formula  space group  theory  remark  energy of formation [eV/atom]
Na2TlPSe4  I-42m  DFT (LDA)  -  -0.55
BaPtS6  P-1  DFT-r2SCAN  -  -0.71
Al4InP3Se3  Pmm2  r2SCAN+D3(BJ)-ATM  -  -0.78
RbNaZnS2  C2/c  BEEF-vdW  -  -1.10
Ca3La3As2PS3  Cm  PET-MAD-S 1.6 (machine-learned potential)  -  -2.08
La2AlGaO6  R-3  MACE-MPA-0 (machine-learned potential)  -  -3.15
TaNbN2  Pmm2  PET-MAD-S 1.6 (machine-learned potential)  -  -1.33
RbYRuH6  F-43m  revTPSS  -  -0.28
HgIn2Se4  P-42m  DFT-PBEsol  -  -0.43
ScZn3AlO6  R3m  DFT-HSE06  doubtful: it includes the strain energy of another functional's geometry  -2.40
V6WSn  Pm-3  PET-OMat-S (machine-learned potential)  -  -0.02
NbMoCuAl5  Pmm2  vdW-DF  doubtful: it includes the strain energy of another functional's geometry  -0.30